Relaxed structures from a DFT study of interstitial H in amorphous In-Si oxide (In:Si = 5:1)

They can include metastable forms and reference structures, such as a clean host or a free molecule. Learned potentials proposed many of the starting structures, and made any amorphous part.

A periodic cell (HIn50O95Si10, charge +1), relaxed in HSE06:
156
Lattice="12.6622 0 0 0 12.6622 0 0 0 12.6622" pbc="T T T"
O 0.417 2.838 0.022
O 7.954 6.162 0.043
Si 11.695 6.607 0.024
O 2.949 7.276 0.009
O 8.097 2.342 0.083
Si 11.446 2.607 0.139
O 0.09 5.396 0.124
O 11.022 1.04 0.3
O 9.09 8.474 0.26
O 1.731 9.906 0.304
O 4.94 12.054 0.323
O 1.135 0.126 0.445
O 5.244 9.366 0.353
O 11.604 10.646 0.596
O 9.026 11.797 0.666
O 5.698 2.538 0.772
In 6.957 11.194 0.785
In 3.963 3.894 0.906
O 5.563 5.33 0.904
O 3.063 1.96 1.012
In 3.554 10.573 1
Si 7.181 2.156 1.432
O 2.367 5.144 1.433
Si 2.688 6.747 1.509
O 10.996 6.802 1.475
In 0.219 9.04 1.543
O 11.156 3.389 1.554
O 6.905 0.602 1.817
In 8.858 7.087 1.774
In 10.825 12.283 1.8
In 4.694 0.839 1.914
In 0.516 4.245 1.873
In 1.526 0.919 2.309
O 1.486 7.469 2.338
In 5.541 8.432 2.391
O 7.645 3.299 2.474
O 6.907 10.084 2.489
O 3.948 6.937 2.568
O 3.104 12.206 2.636
O 7.019 6.912 2.832
O 3.874 9.669 2.788
O 4.453 4.157 2.935
In 6.301 4.941 2.862
O 12.408 0.117 3.048
O 9.474 1.34 3.088
In 9.774 3.41 3.177
O 1.499 2.829 3.275
O 9.512 5.446 3.335
O 12.012 8.932 3.367
O 9.651 11.53 3.38
O 12.652 5.251 3.592
In 11.373 6.813 3.617
O 4.965 1.645 3.777
O 9.482 7.902 3.784
Si 9.056 0.214 4.157
In 10.246 9.742 4.275
In 3.578 3.157 4.432
In 2.808 6.97 4.371
In 3.309 10.796 4.389
In 6.879 10.595 4.455
O 5.723 8.819 4.617
O 7.531 12.632 4.649
O 7.104 4.784 4.801
O 11.038 3.118 4.866
In 8.416 6.425 4.931
In 0.489 3.783 4.973
In 12.038 0.088 5.053
O 2.443 4.946 5.139
O 2.343 8.902 5.104
O 11.673 10.758 5.441
O 5.091 11.388 5.402
O 9.969 0.342 5.541
In 5.604 0.847 5.519
O 8.591 10.104 5.521
O 1.859 11.923 5.458
O 0.69 1.56 5.695
O 4.553 6.748 5.67
O 11.849 7.573 5.672
In 0.441 9.328 5.734
O 3.338 1.546 5.844
Si 5.591 7.957 5.961
O 7.084 2.434 6.145
O 4.94 3.888 6.096
Si 6.561 3.991 6.113
Si 2.019 0.706 6.212
O 7.123 7.459 6.34
O 9.932 5.926 6.38
In 10.742 3.274 6.852
Si 10.854 7.14 6.914
In 9.289 11.445 6.925
O 0.008 4.176 6.978
In 3.652 5.279 7.005
O 5.064 8.822 7.247
O 7.221 4.796 7.33
O 2.292 6.83 7.436
O 9.975 8.448 7.358
O 5.837 0.322 7.539
In 5.29 10.966 7.64
O 1.783 0.648 7.832
O 0.797 9.477 7.776
In 8.004 8.503 7.927
H 8.698 4.149 7.959
In 2.913 8.697 8.048
O 7.576 10.53 7.975
O 3.25 10.728 8.013
In 7.327 1.697 8.102
O 11.581 1.776 8.074
O 10.916 11.088 8.128
O 2.474 3.92 8.155
O 9.299 3.447 8.302
O 11.754 6.967 8.267
O 8.802 0.313 8.392
In 0.798 2.552 8.437
In 0.771 5.738 8.372
In 11.642 9.27 8.94
O 4.656 5.359 9.018
In 1.658 11.527 9.05
In 10.977 0.179 9.194
O 6.197 2.959 9.258
In 6.756 5.155 9.28
In 3.85 3.323 9.63
O 12.399 4.326 9.643
O 7.262 7.996 9.746
O 8.722 5.695 9.761
O 5.594 10.833 9.798
In 7.799 11.495 9.829
O 3.549 8.409 10.118
In 10.384 4.564 10.177
O 0.129 12.535 10.161
O 1.809 2.58 10.279
O 1.618 6.337 10.305
O 10.102 9.057 10.318
O 0.623 9.859 10.329
In 3.764 6.36 10.728
O 9.779 12.008 10.707
O 7.059 0.516 10.898
O 4.367 1.734 10.926
O 2.737 12.063 10.855
In 4.795 12.361 10.878
In 5.812 9.006 11.005
In 8.925 7.396 11.059
In 6.358 2.442 11.339
In 1.147 4.422 11.259
O 6.489 4.506 11.281
In 1.673 8.341 11.325
O 10.568 2.966 11.481
O 3.368 4.4 11.506
O 10.696 6.246 11.481
O 5.665 6.895 11.477
O 7.526 10.336 11.573
In 2.21 1.285 11.801
In 0.436 11.329 11.882
In 9.124 0.777 12.015
In 9.787 10.195 12.082
Si 6.461 5.75 12.32
O 12.515 7.987 12.412

A periodic cell (HIn50O95Si10, charge +1), relaxed in r2SCAN:
156
Lattice="12.6622 0 0 0 12.6622 0 0 0 12.6622" pbc="T T T"
O 0.455 2.806 0.029
O 7.957 6.145 0.031
O 8.135 2.36 0.111
O 0.103 5.379 0.119
Si 11.481 2.575 0.153
O 9.056 8.476 0.216
O 11.106 0.995 0.327
O 5.209 9.398 0.349
O 1.703 9.879 0.29
O 4.957 12.096 0.366
O 1.212 0.043 0.526
O 11.586 10.604 0.666
O 9.04 11.828 0.682
O 5.728 2.56 0.797
In 6.97 11.239 0.801
In 3.974 3.884 0.872
O 5.537 5.379 0.909
O 3.072 1.96 1.046
In 3.505 10.641 0.991
O 2.382 5.136 1.404
O 11.043 6.862 1.439
Si 7.213 2.17 1.455
Si 2.7 6.741 1.477
In 0.192 8.976 1.538
O 11.176 3.373 1.563
In 8.872 7.085 1.712
O 6.937 0.619 1.86
In 0.545 4.232 1.879
In 10.822 12.29 1.855
In 4.723 0.869 1.977
O 1.48 7.432 2.318
In 1.525 0.906 2.377
In 5.495 8.472 2.374
O 7.665 3.325 2.495
O 6.883 10.107 2.502
O 3.955 6.935 2.551
O 3.145 12.244 2.719
In 6.273 4.945 2.839
O 3.782 9.667 2.77
O 4.421 4.17 2.931
O 7.023 6.931 2.857
O 12.409 0.086 3.127
O 9.49 1.347 3.108
In 9.777 3.429 3.202
O 1.502 2.827 3.301
O 9.529 5.488 3.3
O 9.607 11.534 3.401
O 12.085 8.895 3.456
O 0.012 5.236 3.604
In 11.352 6.771 3.599
O 9.48 7.97 3.653
O 5.071 1.716 3.826
Si 9.068 0.234 4.195
In 10.246 9.758 4.255
In 3.565 3.137 4.431
In 2.783 6.93 4.352
In 3.297 10.779 4.424
In 6.872 10.62 4.479
O 5.657 8.854 4.599
O 7.544 12.65 4.699
O 7.134 4.817 4.757
In 8.301 6.598 4.762
O 10.981 3.15 4.928
In 0.447 3.76 5.019
O 2.344 8.861 5.148
In 12.098 0.051 5.165
O 2.445 4.901 5.152
O 5.082 11.42 5.446
O 8.582 10.046 5.528
O 11.639 10.715 5.497
O 1.837 11.933 5.49
O 9.995 0.339 5.573
In 5.652 0.886 5.594
O 4.539 6.734 5.642
O 0.756 1.59 5.708
O 11.709 7.418 5.681
In 0.364 9.181 5.663
O 3.402 1.524 5.86
Si 5.525 7.985 5.947
Si 6.614 3.981 6.029
O 7.227 2.484 6.138
O 5.014 3.88 6.136
Si 2.066 0.713 6.245
O 7.062 7.486 6.31
O 9.592 6.001 6.436
In 10.638 3.148 6.939
Si 10.701 7.083 6.947
In 9.353 11.384 6.934
O 12.594 4.154 7.011
In 3.652 5.267 7.002
H 8.2 5.249 7.108
O 5.004 8.844 7.235
O 7.279 4.892 7.262
O 2.26 6.784 7.405
O 9.967 8.487 7.386
O 5.954 0.386 7.602
O 0.724 9.226 7.712
In 5.272 11.023 7.658
O 1.858 0.67 7.869
O 11.69 1.605 7.932
In 7.964 8.521 7.901
O 7.556 10.546 7.947
In 2.851 8.696 7.981
O 3.196 10.747 7.996
In 7.559 1.807 8.141
O 2.499 3.881 8.128
O 10.999 11.087 8.146
In 0.705 5.732 8.349
O 11.576 6.796 8.29
O 8.876 0.242 8.413
In 0.8 2.553 8.444
O 9.315 3.213 8.495
In 11.641 9.239 8.924
O 4.7 5.367 8.979
In 1.716 11.606 9.147
In 11.011 0.179 9.224
O 6.242 3.001 9.232
In 6.786 5.132 9.313
In 3.879 3.296 9.607
O 12.403 4.249 9.651
O 8.726 5.72 9.687
O 7.252 8.011 9.736
O 5.592 10.858 9.794
In 7.815 11.511 9.809
In 10.328 4.444 10.08
O 3.539 8.423 10.074
O 1.852 2.562 10.284
O 1.596 6.339 10.269
O 10.117 9.056 10.32
O 0.643 9.929 10.281
O 0.173 12.634 10.262
In 3.761 6.373 10.677
O 9.83 11.985 10.74
O 7.114 0.532 10.92
O 2.797 12.062 10.932
In 4.855 12.398 10.915
O 4.412 1.764 10.959
In 8.951 7.381 11.013
In 5.805 9.028 11.002
In 1.164 4.415 11.244
In 6.403 2.455 11.342
O 6.472 4.512 11.309
In 1.681 8.368 11.287
O 10.577 2.888 11.493
O 3.391 4.415 11.477
O 10.677 6.163 11.464
O 5.663 6.913 11.463
O 7.521 10.365 11.573
In 2.185 1.281 11.846
In 0.386 11.324 11.929
In 9.191 0.814 12.004
In 9.775 10.208 12.086
Si 6.446 5.776 12.323
O 12.507 7.977 12.331
Si 11.704 6.584 12.631
O 2.954 7.275 12.64

A periodic cell (HIn50O95Si10, charge +1), relaxed in HSE06:
156
Lattice="12.6622 0 0 0 12.6622 0 0 0 12.6622" pbc="T T T"
O 0.433 2.831 0.041
O 7.944 6.162 0.021
O 8.124 2.35 0.1
O 0.107 5.388 0.124
Si 11.459 2.611 0.163
O 9.061 8.48 0.203
O 11.064 1.037 0.344
O 1.722 9.885 0.307
O 5.207 9.365 0.36
O 4.965 12.072 0.385
O 1.155 0.087 0.506
O 11.604 10.611 0.644
O 9.062 11.821 0.69
O 5.722 2.554 0.789
In 6.994 11.262 0.827
In 3.974 3.889 0.869
O 5.536 5.38 0.89
O 3.077 1.96 1.033
In 3.534 10.607 1.008
Si 7.205 2.174 1.444
O 2.386 5.133 1.423
O 11.009 6.828 1.426
Si 2.702 6.738 1.479
In 0.209 8.976 1.541
O 11.168 3.397 1.578
In 8.862 7.094 1.697
In 10.854 12.287 1.836
O 6.933 0.628 1.854
In 0.542 4.242 1.88
In 4.715 0.867 1.966
O 1.493 7.437 2.315
In 1.529 0.905 2.361
In 5.507 8.474 2.386
O 7.665 3.327 2.479
O 3.957 6.941 2.549
O 6.868 10.127 2.512
O 3.134 12.235 2.689
In 6.283 4.945 2.811
O 7.017 6.931 2.836
O 3.813 9.675 2.794
O 4.448 4.144 2.916
O 12.428 0.071 3.108
O 9.496 1.359 3.137
In 9.777 3.435 3.212
O 1.496 2.82 3.295
O 9.509 5.49 3.305
O 12.053 8.858 3.418
O 9.655 11.538 3.394
O 12.655 5.232 3.599
In 11.321 6.756 3.582
O 9.452 7.977 3.641
O 5.035 1.682 3.824
Si 9.096 0.223 4.198
In 2.808 6.934 4.347
In 10.25 9.747 4.25
In 3.568 3.149 4.421
In 3.295 10.787 4.421
In 6.878 10.616 4.491
O 5.682 8.847 4.611
O 7.108 4.836 4.743
In 8.277 6.614 4.748
O 7.574 12.634 4.704
O 10.973 3.189 4.942
In 0.44 3.755 5.001
O 2.453 4.915 5.136
O 2.316 8.85 5.109
In 12.124 12.648 5.132
O 5.082 11.412 5.44
O 8.6 10.065 5.527
O 11.683 10.666 5.464
O 1.86 11.94 5.484
O 10.032 0.308 5.57
In 5.649 0.873 5.577
O 0.716 1.555 5.701
O 4.528 6.756 5.67
O 11.657 7.421 5.664
In 0.358 9.117 5.67
O 3.371 1.555 5.847
Si 6.598 3.995 6.012
Si 5.519 8 5.967
O 7.197 2.494 6.119
O 5.002 3.899 6.12
Si 2.052 0.725 6.234
O 7.054 7.505 6.333
O 9.536 6.037 6.418
In 10.685 3.131 6.949
Si 10.67 7.076 6.943
In 9.325 11.405 6.94
O 12.639 4.123 7.002
In 3.643 5.258 7.007
H 8.184 5.264 7.075
O 7.271 4.896 7.243
O 4.986 8.869 7.238
O 2.271 6.768 7.44
O 9.969 8.477 7.436
O 5.96 0.375 7.568
O 0.695 9.139 7.712
In 5.252 11.03 7.672
O 1.857 0.678 7.859
In 7.963 8.535 7.908
O 11.697 1.63 8.008
In 2.831 8.686 8.024
O 7.557 10.554 7.965
O 3.179 10.733 8.021
In 7.576 1.814 8.096
O 2.52 3.865 8.142
O 10.984 11.098 8.123
In 0.697 5.733 8.349
O 11.544 6.708 8.253
O 8.863 0.252 8.414
In 0.818 2.56 8.454
O 9.331 3.238 8.458
In 11.645 9.278 8.924
O 4.715 5.33 8.993
In 11.014 0.163 9.228
O 6.307 2.97 9.238
In 1.75 11.644 9.172
In 6.804 5.067 9.305
In 3.861 3.309 9.637
O 12.408 4.256 9.645
O 8.709 5.712 9.713
O 7.317 8.095 9.774
O 5.581 10.864 9.813
In 7.797 11.525 9.821
In 10.333 4.453 10.06
O 3.506 8.399 10.075
O 1.839 2.567 10.304
O 1.593 6.326 10.272
O 0.681 9.921 10.281
O 0.168 12.589 10.255
O 10.18 9.061 10.354
In 3.763 6.368 10.67
O 9.809 12.004 10.735
O 4.431 1.773 10.934
O 2.811 12.102 10.947
In 4.868 12.404 10.949
O 7.091 0.512 10.957
In 8.978 7.387 11.008
In 5.857 9.039 11.038
In 1.146 4.424 11.244
In 6.412 2.45 11.335
O 6.465 4.504 11.307
In 1.675 8.348 11.294
O 10.698 6.175 11.443
O 5.667 6.912 11.431
O 10.57 2.938 11.505
O 3.374 4.423 11.485
O 7.52 10.4 11.601
In 2.173 1.295 11.856
In 0.42 11.307 11.928
In 9.182 0.803 12.025
In 9.783 10.211 12.088
Si 6.443 5.779 12.303
O 12.514 7.974 12.36
Si 11.7 6.582 12.633
O 2.947 7.263 12.64

A periodic cell (HIn50O95Si10, charge +1), relaxed in r2SCAN:
156
Lattice="12.6622 0 0 0 12.6622 0 0 0 12.6622" pbc="T T T"
O 0.455 2.777 0.03
O 7.982 6.156 0.029
Si 11.721 6.564 0.047
O 2.976 7.23 0.02
O 8.134 2.372 0.069
Si 11.485 2.545 0.166
O 0.112 5.35 0.156
O 11.095 0.972 0.342
O 9.167 8.456 0.3
O 1.709 9.861 0.3
O 5.112 9.354 0.375
O 4.915 12.067 0.353
O 1.209 0.023 0.534
O 11.599 10.624 0.659
O 9.035 11.806 0.7
O 5.716 2.567 0.75
O 5.535 5.398 0.791
In 6.958 11.268 0.784
In 3.962 3.887 0.85
O 3.049 1.954 1.026
In 3.472 10.643 1.048
Si 7.205 2.191 1.409
O 2.364 5.116 1.451
Si 2.686 6.718 1.526
O 11.06 6.814 1.521
O 11.184 3.341 1.578
In 0.199 9.014 1.55
O 6.926 0.637 1.801
In 8.893 7.069 1.802
In 4.702 0.87 1.931
In 0.528 4.223 1.917
In 10.813 12.258 1.882
In 1.507 0.899 2.386
O 7.671 3.338 2.444
O 1.454 7.42 2.363
In 5.481 8.434 2.357
O 6.836 10.101 2.462
O 3.935 6.908 2.603
O 3.124 12.221 2.711
In 6.277 4.984 2.77
O 7.025 6.944 2.799
O 3.744 9.613 2.792
O 4.454 4.147 2.875
O 9.446 1.322 3.086
O 12.327 0.243 3.155
In 9.792 3.386 3.212
O 1.511 2.829 3.314
O 9.562 5.426 3.359
O 12.07 9.048 3.44
O 9.521 11.508 3.407
O 12.581 5.187 3.648
In 11.457 6.872 3.673
O 5.004 1.686 3.779
O 9.534 7.9 3.822
Si 8.902 0.213 4.126
In 10.242 9.776 4.333
In 3.562 3.142 4.391
In 2.758 6.991 4.416
In 6.847 10.57 4.449
In 3.339 10.761 4.43
O 7.367 12.625 4.533
O 5.64 8.821 4.575
O 7.083 4.778 4.692
In 8.449 6.362 4.932
O 11.025 2.91 4.982
In 11.745 0.552 5.129
In 0.499 3.77 5.052
O 2.431 4.933 5.157
O 2.346 8.911 5.251
O 11.537 11.013 5.48
O 5.088 11.376 5.452
O 1.848 11.809 5.524
O 9.69 0.405 5.577
In 5.575 0.871 5.558
O 8.536 10.047 5.6
O 0.782 1.589 5.702
O 4.555 6.715 5.652
O 11.939 7.659 5.688
In 0.44 9.659 5.717
O 3.368 1.43 5.827
Si 5.581 7.938 5.915
O 4.921 3.803 6.019
Si 6.542 3.991 6.01
O 7.16 2.471 6.074
Si 2.028 0.622 6.223
O 7.142 7.465 6.221
O 10.048 5.896 6.377
Si 10.951 7.155 6.903
In 9.381 11.434 6.949
In 10.579 3.46 6.976
O 12.583 4.229 7.004
In 3.711 5.237 7.01
O 7.078 4.946 7.166
O 5.131 8.803 7.231
O 10.038 8.449 7.327
O 5.987 0.347 7.541
O 2.352 6.802 7.466
In 5.342 11.005 7.648
In 8.04 8.618 7.671
O 1.774 0.602 7.846
O 0.825 9.595 7.78
O 11.57 1.697 7.883
In 2.928 8.721 7.927
In 7.577 1.753 8.009
O 7.6 10.582 7.999
O 3.307 10.741 8.037
O 2.43 3.898 8.115
O 10.965 11.062 8.205
O 11.82 7.007 8.285
In 0.75 2.516 8.407
In 0.804 5.708 8.382
O 8.888 0.257 8.472
O 9.214 3.333 8.524
O 4.728 5.226 8.997
In 11.671 9.236 8.974
In 1.633 11.48 9.046
In 10.993 0.208 9.217
O 6.258 2.798 9.225
In 6.984 4.793 9.155
In 3.826 3.275 9.601
O 12.37 4.282 9.646
H 6.771 7.357 9.595
O 7.269 8.185 9.609
O 8.723 5.8 9.745
O 5.602 10.851 9.81
In 7.813 11.489 9.881
O 3.603 8.396 10.105
In 10.308 4.464 10.154
O 0.14 12.577 10.217
O 1.796 2.546 10.257
O 1.638 6.316 10.307
O 10.089 9.047 10.335
O 0.621 9.837 10.352
In 3.811 6.317 10.65
O 9.818 11.974 10.76
O 4.356 1.735 10.937
O 2.71 12.026 10.88
In 4.767 12.363 10.895
O 7.056 0.421 11.062
In 9.018 7.383 11.109
In 5.66 9.081 11.056
O 6.556 4.464 11.226
In 6.376 2.388 11.324
In 1.137 4.393 11.254
O 5.79 6.903 11.295
In 1.713 8.316 11.336
O 10.592 2.876 11.502
O 3.366 4.386 11.478
O 10.706 6.147 11.527
O 7.5 10.264 11.612
In 2.153 1.263 11.827
In 0.413 11.312 11.908
In 9.184 0.795 12.033
In 9.788 10.203 12.116
Si 6.505 5.744 12.227
O 12.523 7.947 12.395

A periodic cell (HIn50O95Si10, charge +1), relaxed in HSE06:
156
Lattice="12.6622 0 0 0 12.6622 0 0 0 12.6622" pbc="T T T"
O 0.438 2.809 0.049
O 7.988 6.171 0.005
Si 11.714 6.558 0.043
O 2.987 7.23 0
O 8.111 2.348 0.071
Si 11.47 2.585 0.185
O 0.121 5.365 0.163
O 11.071 1.012 0.348
O 9.151 8.473 0.281
O 1.721 9.87 0.319
O 5.125 9.35 0.385
O 4.921 12.061 0.358
O 1.179 0.069 0.476
O 11.605 10.628 0.618
O 5.708 2.546 0.749
O 9.04 11.815 0.685
In 3.968 3.892 0.847
O 5.562 5.358 0.768
In 6.967 11.282 0.797
O 3.056 1.96 1.013
In 3.497 10.622 1.057
Si 7.191 2.178 1.416
O 2.38 5.123 1.448
Si 2.704 6.725 1.506
O 10.999 6.769 1.486
In 0.205 9.004 1.55
O 11.18 3.36 1.604
O 6.911 0.632 1.828
In 8.858 7.081 1.782
In 10.832 12.256 1.841
In 4.691 0.868 1.928
In 0.542 4.226 1.914
In 1.518 0.913 2.33
O 1.491 7.441 2.332
O 7.66 3.324 2.445
In 5.501 8.462 2.381
O 6.847 10.14 2.48
O 3.956 6.919 2.576
O 6.992 6.947 2.743
O 3.106 12.222 2.672
In 6.281 4.983 2.756
O 3.8 9.658 2.818
O 4.468 4.13 2.866
O 12.408 0.101 3.089
O 9.493 1.316 3.107
In 9.771 3.393 3.225
O 1.482 2.811 3.317
O 9.516 5.437 3.346
O 11.995 8.906 3.377
O 9.623 11.492 3.403
O 12.624 5.211 3.623
In 11.37 6.793 3.626
O 4.954 1.659 3.787
O 9.466 7.874 3.825
Si 9.053 0.195 4.171
In 10.223 9.712 4.309
In 3.535 3.173 4.384
In 2.795 6.955 4.376
In 3.295 10.8 4.425
In 6.859 10.614 4.459
O 5.69 8.842 4.593
O 7.06 4.793 4.689
O 7.528 12.629 4.659
O 10.922 3.165 4.999
In 0.399 3.758 5.04
In 8.432 6.349 4.962
In 12.044 0.07 5.099
O 2.419 4.949 5.147
O 2.342 8.884 5.146
O 5.076 11.408 5.419
In 5.586 0.887 5.544
O 11.651 10.731 5.46
O 1.818 11.927 5.478
O 9.966 0.31 5.553
O 8.553 10.068 5.591
O 0.675 1.573 5.721
O 4.55 6.749 5.665
O 11.876 7.528 5.682
O 3.327 1.535 5.842
In 0.434 9.311 5.75
Si 5.58 7.965 5.929
O 4.894 3.844 5.999
Si 6.509 4.014 6.007
O 7.113 2.491 6.09
Si 2.008 0.714 6.231
O 7.131 7.482 6.254
O 9.947 5.902 6.445
Si 10.893 7.121 6.94
In 10.562 3.43 7.002
O 12.585 4.22 7.022
In 3.69 5.253 7.014
In 9.325 11.452 6.951
O 7.035 4.966 7.162
O 5.109 8.837 7.233
O 10.029 8.45 7.349
O 5.961 0.345 7.517
O 2.349 6.82 7.486
In 5.313 11.018 7.644
In 8.038 8.614 7.699
O 1.768 0.65 7.849
O 0.827 9.493 7.783
In 7.539 1.759 8.011
In 2.943 8.709 8.026
O 7.583 10.573 8.011
O 3.276 10.739 8.018
O 11.542 1.794 8.069
O 2.428 3.922 8.141
O 10.953 11.08 8.152
O 11.798 6.995 8.291
O 8.854 0.267 8.434
In 0.741 2.569 8.44
In 0.795 5.725 8.384
O 9.169 3.36 8.531
O 4.721 5.228 9.002
In 11.681 9.266 8.965
In 7.04 4.773 9.139
In 1.667 11.525 9.056
In 10.986 0.192 9.207
O 6.261 2.808 9.23
In 3.82 3.308 9.613
O 7.283 8.194 9.637
O 12.38 4.327 9.671
H 6.797 7.363 9.662
O 8.741 5.812 9.751
O 5.577 10.862 9.812
In 7.785 11.51 9.877
In 10.318 4.47 10.149
O 3.616 8.399 10.123
O 0.128 12.506 10.188
O 1.789 2.572 10.279
O 1.653 6.33 10.307
O 10.123 9.066 10.343
O 0.662 9.824 10.346
In 3.823 6.319 10.646
O 9.782 12.006 10.738
O 4.36 1.756 10.921
O 2.737 12.067 10.863
In 4.789 12.387 10.913
O 7.029 0.443 11.036
In 9.055 7.39 11.104
In 5.673 9.095 11.073
O 6.584 4.473 11.203
In 6.37 2.408 11.324
In 1.14 4.419 11.264
O 5.788 6.909 11.297
In 1.704 8.3 11.348
O 10.574 2.924 11.532
O 3.364 4.401 11.486
O 10.732 6.159 11.498
O 7.484 10.305 11.614
In 2.173 1.282 11.811
In 0.442 11.296 11.898
In 9.186 0.807 12.034
In 9.782 10.215 12.104
Si 6.518 5.745 12.208
O 12.52 7.944 12.416

A periodic cell (HIn50O95Si10, charge -1), relaxed in r2SCAN:
156
Lattice="12.6622 0 0 0 12.6622 0 0 0 12.6622" pbc="T T T"
O 0.483 2.789 0.028
O 7.977 6.202 0.026
O 2.951 7.207 0.005
Si 11.726 6.549 0.074
Si 11.518 2.556 0.162
O 0.12 5.334 0.173
O 11.156 0.976 0.287
O 1.713 9.884 0.291
O 9.119 8.524 0.367
O 5.048 9.31 0.369
O 4.964 12.111 0.372
O 1.25 0.028 0.514
O 5.733 2.587 0.654
O 11.627 10.66 0.717
O 9.112 11.954 0.716
In 3.979 3.896 0.796
O 5.553 5.383 0.766
In 7.049 11.437 0.946
O 3.07 1.968 1.011
In 3.487 10.688 1.003
Si 7.22 2.261 1.317
O 2.383 5.097 1.453
Si 2.698 6.699 1.513
O 11.025 6.763 1.53
O 11.206 3.314 1.596
In 0.25 9.027 1.566
O 6.949 0.74 1.823
In 8.864 7.1 1.814
In 4.715 0.921 1.935
In 0.54 4.231 1.935
In 10.851 12.348 1.899
O 7.707 3.409 2.333
In 5.438 8.459 2.33
In 1.521 0.903 2.381
O 1.48 7.391 2.374
O 6.768 10.146 2.487
O 3.953 6.882 2.582
O 3.658 9.611 2.741
O 3.151 12.246 2.701
O 4.481 4.084 2.834
In 6.264 5.01 2.754
O 6.984 6.969 2.787
O 9.443 1.328 3.142
O 12.347 0.305 3.19
In 9.785 3.378 3.224
O 1.526 2.832 3.301
O 9.567 5.407 3.42
O 12.08 8.971 3.419
O 9.556 11.513 3.36
O 12.603 5.207 3.678
In 11.392 6.839 3.699
O 5.025 1.666 3.805
O 9.496 7.885 3.788
Si 8.922 0.172 4.152
In 10.281 9.763 4.269
In 3.604 3.135 4.4
In 2.731 6.983 4.379
In 3.352 10.733 4.417
O 5.511 8.843 4.54
In 6.831 10.525 4.491
O 7.371 12.588 4.507
O 7.096 4.706 4.646
O 11.035 2.889 4.986
In 8.421 6.342 4.986
In 0.505 3.736 5.051
O 2.437 4.891 5.119
In 11.752 0.531 5.207
O 2.31 8.894 5.212
O 8.582 10.041 5.449
O 11.605 11.002 5.407
O 5.084 11.362 5.467
O 1.903 11.813 5.521
O 9.696 0.307 5.605
In 5.601 0.831 5.587
O 4.517 6.688 5.601
O 0.829 1.581 5.683
O 11.703 7.813 5.728
In 0.426 9.624 5.746
O 3.409 1.443 5.854
Si 5.532 7.925 5.865
O 4.964 3.827 6.038
Si 6.596 3.928 5.993
O 7.148 2.382 6.075
O 7.099 7.515 6.116
Si 2.071 0.619 6.223
O 10.052 5.856 6.378
In 10.565 3.434 6.97
O 12.562 4.209 6.994
In 3.647 5.225 6.973
Si 10.784 7.2 6.965
In 9.274 11.233 6.958
O 7.307 4.813 7.104
O 5.043 8.761 7.188
O 2.256 6.778 7.377
O 9.734 8.326 7.473
O 5.974 0.311 7.591
In 5.356 10.945 7.676
O 1.8 0.588 7.843
O 11.609 1.587 7.761
O 0.839 9.562 7.792
In 2.901 8.681 7.943
O 7.508 10.38 7.93
O 3.319 10.719 8.035
In 7.564 1.734 8.083
O 2.402 3.829 8.053
In 7.734 8.232 8.072
O 10.941 10.95 8.135
O 11.771 7.05 8.275
O 8.85 0.131 8.408
In 0.736 2.48 8.395
In 0.736 5.707 8.366
O 9.31 3.176 8.57
H 6.535 6.919 8.593
O 4.593 5.227 8.95
In 11.725 9.222 9.023
In 10.981 0.117 9.105
O 6.235 2.96 9.127
In 6.864 5.106 9.075
In 1.705 11.487 9.084
In 3.821 3.27 9.544
O 12.345 4.242 9.624
O 8.787 5.828 9.706
In 7.823 11.347 9.842
O 5.632 10.79 9.863
O 3.445 8.352 10.033
In 10.278 4.461 10.143
O 7.684 8.649 10.102
O 1.794 2.532 10.245
O 0.128 12.561 10.17
O 1.576 6.28 10.288
O 0.683 9.888 10.36
In 3.791 6.345 10.624
O 10.424 9.033 10.588
O 9.841 11.942 10.714
O 7.117 0.527 10.816
O 4.394 1.753 10.893
O 2.801 12.057 10.881
In 4.881 12.383 10.897
In 9.086 7.431 11.12
In 6.414 2.473 11.198
In 1.126 4.383 11.235
O 6.587 4.542 11.158
In 5.951 9.079 11.199
O 5.739 6.931 11.316
In 1.702 8.322 11.332
O 3.361 4.392 11.446
O 10.605 2.903 11.519
O 10.727 6.136 11.546
In 2.221 1.263 11.81
O 7.511 10.543 11.809
In 9.236 0.828 11.916
In 0.374 11.335 11.91
Si 6.508 5.783 12.201
In 9.787 10.254 12.19
O 12.558 7.923 12.455
O 8.144 2.373 12.637
